Calculated properties

crystal; space group; case; method; ionisation energy [eV]
(1 0 1)-oriented monoclinic Ba3In2P4 surface; No. 15; -; r2SCAN+rVV10; 3.6
(1 1 0)-oriented half-Heusler TaCoSn surface; -; spin-restricted; r²SCAN; 4.6
(1 0 1)-oriented monoclinic ordered AgGaTe1.5S0.5 surface; No. 5; -; r2SCAN+rVV10; 5.3
SrBiO3; P21/c; (100) surface; r2SCAN+rVV10; 4.0
(11-20)-oriented rhombohedral ordered Hg0.5Zn0.5Se0.5S0.5 surface; No. 160; -; r2SCAN+rVV10; 5.9
CuGaTe2; P-4m2; (112) surface; r²SCAN; 4.8
(0 0 1)-oriented tetragonal K2La2Ti3O10 surface; No. 139; -; r²SCAN; 4.2
K2PdF4; C2/m; (001) surface; r2SCAN+rVV10; 5.3
(1 1 0)-oriented tetragonal Al2SeS2 surface; No. 109; -; r²SCAN; 6.0
Y4In2O; I4/mmm; (001) surface; r²SCAN; 3.2
(1 1 0)-oriented beta-MnS surface; -; -; r2SCAN+rVV10; 5.8
AuPS4; P-1; (110) surface; r2SCAN+rVV10; 6.0
CaSn2O4; Imma; (011) surface; r²SCAN; 3.7
(0 0 1)-oriented orthorhombic Hf2ZrN4 surface; No. 63; -; r²SCAN; 5.5
Ca2ZnN2; I4/mmm; (110) surface; r²SCAN; 3.6
(0 1 0)-oriented orthorhombic ordered ZnSn0.5Ge0.5N2 surface; No. 31; -; r²SCAN; 5.5
(1 0 2)-oriented tetragonal MgAl2SiN4 surface; No. 121; -; r²SCAN; 5.2
(1 0 -1)-oriented monoclinic La2GaN3 surface; No. 15; -; r²SCAN; 3.4
(1 0 -1)-oriented monoclinic Ca2InTaO6 surface; No. 14; -; r²SCAN; 6.0
(1 0 0)-oriented monoclinic Ca2Sn3O8 surface; No. 12; -; r²SCAN; 4.4
Na2NiO2; Cmc21; (130) surface, no spin; r2SCAN+rVV10; 3.0
(3 1 1)-oriented spinel CdAl2O4 surface; No. 227; -; r²SCAN; 5.9
(0 1 0)-oriented orthorhombic CaZn2O3 surface; No. 36; -; r²SCAN; 5.3
(1 0 0)-oriented monoclinic BiInS surface; No. 12; -; r2SCAN+rVV10; 4.9